Computed values

Within r²SCAN, Sb migration in bulk fcc Cu (remark: this method missed its lab check) is found to have a Sb–V pair migration energy (Cu sites) of 0.89 eV.